Calculated properties

crystal & space group & case & theory & remark & calculated band gap [eV] & measured \\
\hline
ZnMg$_2$S$_3$ & #9 & - & HSEsol & - & 4.03 & - \\
chalcopyrite LiInS2 & I-42d & - & HSE & - & 3.31 & LiInS2 (orthorhombic, Pna21): band gap = 3.57 eV (direct) \\
MnZn$_3$S$_4$ & #156 & - & r²SCAN+rVV10 & - & 2.47 & - \\
Ga$_2$TeSe$_2$ & #109 & start: r²SCAN & GW (G0W0@r²SCAN) & - & 3.08 & - \\
Al$_2$GaInO$_6$ & #8 & - & HSE & - & 4.60 & - \\
ZnCd$_4$Te$_5$ & #82 & - & DD-r²SCANH with spin-orbit coupling & - & 1.69 & Cd0.8Zn0.2Te (alloy, F-43m): optical gap = 1.57 eV (300 K, transmission cut-on energy, optical transmission) \\
AlCdCuTe$_3$ & #8 & - & HSE & - & 1.52 & - \\
HgMg$_3$O$_4$ & #31 & - & HSE & - & 2.57 & - \\
Cs$_3$GeSe$_3$ & #15 & - & DD-r²SCANH with spin-orbit coupling & - & 3.28 & - \\
half-Heusler BiCoZr & - & - & r²SCANh & - & 1.57 & - \\
Cu$_7$Ag$_{16}$NaP$_8$S$_{32}$ & #82 & - & r²SCANh & - & 2.23 & - \\
IrBa$_2$O$_5$ & #62 & - & HSE & - & 1.99 & - \\
BeZn$_{15}$Ba$_8$O$_{24}$ & #42 & - & r²SCANh & - & 3.15 & - \\
HgMgSe$_2$ & #122 & - & r²SCAN & - & 1.21 & - \\
Sc10Pb4C3 & I4/mmm & - & r²SCAN & - & 0.00 & - \\
SnCa$_7$Ge$_{16}$O$_{40}$ & #5 & - & HSE & - & 3.23 & - \\
SmKP$_2$S$_6$ & #4 & - & HSE & 4f levels left out & 3.50 & - \\
cesium dinitramide & #29 & - & HSE & - & 4.60 & - \\
Ca8Pt7SnF48 & R-3 & - & r²SCAN0 & - & 6.32 & - \\
Ga$_3$LaBaO$_7$ & #35 & - & r²SCAN & - & 4.05 & - \\
ZnHfB$_2$O$_6$ & #148 & - & r²SCAN+rVV10 & - & 5.24 & - \\
Zn2GeTe4 & I-42m & - & HSE06+D3 & - & 1.06 & - \\
CdGeI$_4$ & #12 & - & G0W0 with spin-orbit coupling & - & 2.93 & - \\
sodium stannite & #2 & - & HSE & - & 2.15 & - \\